Computed values

## monoclinic Ag2 Ge1 In2 O6 in C2/m, no. 12, (010) surface, film thickness 9.5 Å
r2SCAN results
ionization potential (IP): 4.65 eV

## Rb2NaMnO4 in P21/m, (010) surface, 14.9 Å film
PBEsol results
ionization potential (IP): 3.39 eV

## Pb3CdSeTe3 in Amm2, (010) surface, 17.6 Å film
r2SCAN results
ionization potential (IP): 4.75 eV

## monoclinic K<sub>2</sub>HgCl<sub>4</sub> (potassium mercury chloride) in C2/m, no. 12, (010) surface, film thickness 10.4 Å
LDA results
ionization potential (IP): 7.25 eV

## tetragonal Bi1 La2 N1 in P4/nmm, no. 129, (100) surface, film thickness 7.2 Å
BEEF-vdW results
ionization potential (IP): 3.16 eV

## trigonal ordered MgSe<sub>0.5</sub>Te<sub>0.5</sub> in P3m1, no. 156, (11-20) surface, film thickness 8.8 Å
HSE06 results
ionization potential (IP): 6.49 eV

## ordered AlP<sub>0.5</sub>As<sub>0.5</sub>, film, in (110) orientation,, approximately 8 Å thick
optB88-vdW results
ionization potential (IP): 5.79 eV

## monoclinic ordered WSe<sub>0.5</sub>Te<sub>1.5</sub> in Cm, no. 8, freestanding sheet, N = 2 layers
r2SCAN+SOC results
remark: doubtful
ionization potential (IP): 4.24 eV

## CaTlI<sub>3</sub> (calcium thallium iodide), Pb<sub>Tl</sub> in a sheet, sublattice concentration 1/6
LDA results
ionization potential (IP): 3.84 eV

## Ga2Ge2O7 in P21/c, (010) surface, 14.6 Å film
r2SCAN results
ionization potential (IP): 8.05 eV

## K2CdCl4 in C2/m, (100) surface, 22.9 Å film
LDA results
ionization potential (IP): 6.31 eV

## trigonal LaAlWO<sub>6</sub> (lanthanum aluminum tungsten oxide) in P312, no. 149, (11-20) surface, film thickness 7.6 Å
HSE06 results
ionization potential (IP): 7.68 eV